Simulation summary

Q: What does r²SCAN+rVV10 give for Tl2Cu2SnTe4 (Ibam)?
A: The density is 7.26 g/cm³, the energy above competing phases is 54 meV/atom, the cohesive energy is 3.13 eV/atom and the states at Fermi level is 0.23 per eV per atom.